Simulation summary

Compound	Case	Method	Remark	Depth of the bulk valence band maximum below the average of the two surface vacuum levels [eV]
free-standing (011) slab of monoclinic (P21/c) Hf0.5Zr0.5O2 with 8 cation layers	interleaved Hf and Zr planes, each face modified by 3 replacement(s) of one O with 2 F per 38 Å² cell	one-shot HSE06 on r²SCAN+rVV10 orbitals and geometries	this method missed its lab check; the k-mesh can miss a band edge	10.48